First-principles data

formula  symmetry  case  functional  remark  result
HgSn2ZnSe4  P4/nmm  -  vdW-DF-cx  doubtful  density of states within about 0.4 eV of the Fermi level 0.325 states/eV per atom
Ag₅Pb₂O₆  #162  -1.5% biaxial strain in the (11-20) plane, other dimensions held  PBE  -  density of states within about 0.4 eV of the Fermi level 0.111 states/eV per atom; energy relative to the unstrained cell 5.459 meV/atom; mean in-plane stress, positive in tension -3.472 GPa
Al2B2N3As  P3m1  -  PBE+D3(BJ)  -  density of states within about 0.4 eV of the Fermi level 0.098 states/eV per atom
CsRbOs₄O₁₂  #119  -  r2SCAN  -  density of states within about 0.4 eV of the Fermi level 0.528 states/eV per atom